DFT results

R-stacked bilayer H-MoTe2 in the AbA BcB configuration, +1% in-plane biaxial strain, sites labeled bottom to top, uppercase for anions and lowercase for cations; r²SCAN+rVV10 (remark: not checked against measurements); interlayer charge transfer (electrons moved from the lower to the upper layer) 1.75 ×10¹² cm⁻²